crystal & space group & theory & energy relative to the Imma ordering [meV atom⁻¹] \\
\hline
tetragonal Pb3CdTe4 & P4/mmm & r²SCAN & 6.065 \\